Computed values

Formula	Case	Method	Remark	Lower bound on log10 of the ratio of the uptake rate on H-terminated Ge to that on SiO2 at 400 °C	Lower bound on log10 of the ratio of the uptake rate on H-terminated Ge to that on SiO2 at 500 °C	Lower bound on log10 of the ratio of the uptake rate on H-terminated Ge to that on SiO2 at 600 °C	Upper bound of log₁₀ of the uptake rate on hydrogen-terminated germanium relative to SiO2 at 400 °C	Upper bound of log₁₀ of the uptake rate on hydrogen-terminated germanium relative to SiO2 at 500 °C	Upper bound of log₁₀ of the uptake rate on hydrogen-terminated germanium relative to SiO2 at 600 °C
Ge(100)-(2×1), with one H on each dimer atom versus amorphous SiO2 with 4.1 OH per nm²	initial uptake of SiCl4 with no inhibitor, precursor at 10 Pa	transition-state theory on r2SCAN+rVV10 (no better than guessing on published processes)	this method missed its lab check on sticking probabilities; first steps on ideal surfaces, not a film's selectivity; one patch of a glass that a learned potential made; the limits are for a further step that takes 1 s or no time; the reference surface relaxed to a lower form; the slab has a lower form; this approach missed its lab check on selectivity	-6.1	-5.2	-4.5	-4.2	-3.5	-3.0